## elementary step Nb(CH$_3$)$_3$Cl$_2$(ads) + Si(ads) → Nb(CH$_3$)$_3$Cl(ads) + SiCl(ads) on Si-terminated NbSi$_2$(10-12) at a precoverage of 13.7 Si nm⁻², simulation cell of 1.53 nm² in the surface plane
harmonic transition-state theory on RPBE//rev-vdW-DF2 results
remark: an adsorbed state may be short-lived; a ligand has nearly left the adsorbed molecule; the surface itself rearranges; the layer has a lower arrangement that the search missed; may be too fast, as any rise to the separated fragments isn't counted
log10 k$_{fwd}$ (s⁻¹ per site, unit coverages) at 200 °C: 1.8
log10 k$_{fwd}$ (s⁻¹ per site, unit coverages) at 300 °C: 3.7
log10 k$_{fwd}$ (s⁻¹ per site, unit coverages) at 400 °C: 4.9

## ruthenium (Ru) [P6$_3$/mmc, #194], tungsten atoms randomly occupying ruthenium lattice sites, 3.1 defects per 100 lattice sites
r2SCAN on PBEsol geometries results
g(E$_F$), electronic density of states per atom at the Fermi level: 0.79 states/(eV atom)

## the reaction Si2H6* → 2 SiH3* on Ir(111) precovered with 2.5 Me-amd per nm², 1.61 nm² cell, Me-amd: N,N'-dimethylacetamidinate
RPBE//rev-vdW-DF2 results
remark: it may split as it lands; the path may rise further; only an estimate, as no saddle converged; the reactant is unbound in this method, so this means little
activation barrier relative to the adsorbed reactant: 1.27 eV

## GaSb:Mg (F-43m, N_Mg = 5.5×10²⁰ cm⁻³, 3.12% of Ga sites), neutral dopants in a periodic supercell, lattice constants fixed at the undoped r2SCAN+rVV10 values, without SOC
DFT-r2SCAN results
remark: the same calculation in HSE06 missed its lab check
theoretical E$_g$(charged) − E$_g$(neutral) for the undoped host with as many holes in jellium: 0.001 eV
increase in the absorption threshold energy on adding the same number of holes to the undoped host in jellium: 0.487 eV
hole effective mass from the plasma frequency (undoped host in jellium, same p): 0.321 m0
ħω_p (unscreened, undoped host with jellium background, equal hole density): 1.54 eV

## amorphous multicomponent oxide with In, Ga and Zn cations in a mole ratio of 5:1:6, O atom (neighbours Zn at 1.98 Å (which has 3 O), Zn at 1.99 Å (4 O), Zn at 2.02 Å (4 O), In at 2.30 Å (6 O); 2.33 Å from the defect) at an O vacancy holding one H (charge +1; as H on metal; the missing O was bonded to 4 Zn; nearest metals Zn at 1.9 Å, Zn at 1.9 Å, Zn at 1.9 Å, Zn at 2.2 Å and Ga at 3.4 Å)
r2SCAN ΔSCF results
remark: not checked against measurements; a learned potential made the glass; without the cell's charged background, about 0.2 eV higher per unit of positive charge
XPS chemical shift ΔE$_b$ of the O 1s level relative to its mean in the defect-free film: 0.43 eV

## sinoite (disilicon dinitride oxide), B$_\text{Si}$-F$_\text{O}$, charge -1, spin 1/2, about C1 symmetry, nucleus: N with 3 Si at 1.70 to 1.80 Å, 1.8 Å from the atom with the most spin
DFT-HSE06 results
remark: this charge is never the stable one
l = 1 component of the spin population in the atom's PAW sphere: 0.006 electrons

## W-site B in amorphous W$_{50}$Si$_{20}$N$_{30}$, average over sites
RPBE on r2SCAN geometries results
remark: not checked against measurements; a learned potential made the glass; the glass settled further at some sites
substitutional energy with respect to bulk boron and bulk tungsten: 0.43 eV

## clean C54-TiSi$_2$(001), N atom (bonded to H, C and Si, and to Si of the surface) of intact adsorbed SiH2(NHtBu)2, at a coverage of 0.64/nm²
r2SCAN ΔSCF on r2SCAN+rVV10 geometries results
remark: not checked against measurements; the thin slab distorts; the surface is metastable, as it has a lower form; at best metastable, as a reacted form is lower
core-level N 1s binding-energy shift (relative to N bonded to H, C and Si in gaseous SiH2(NHtBu)2, after adding the adsorbate-free surface's work function): -0.67 eV
initial-state part of the N 1s shift (relative to N bonded to H, C and Si in gaseous SiH2(NHtBu)2, after adding the adsorbate-free surface's work function): 2.04 eV
final-state (screening) part of the N 1s shift (relative to N bonded to H, C and Si in gaseous SiH2(NHtBu)2, after adding the adsorbate-free surface's work function): -2.71 eV